Computed values

Formula & Symmetry & System & Method & Remark & Static dielectric constant ε0 \\
\hline
IGZO (InGaZnO4) & R3m & -4.5% uniaxial strain along [11-20] & r²SCAN+D3(BJ) & - & 10 \\
LuBiO3 & R-3 & at 2 GPa & PBEsol & - & 27 \\
Ba3AsCl3 & Pm-3m & - & PBEsol & doubtful & 15 \\
SnTaSbO6 & C2 & - & PBEsol & doubtful & 23 \\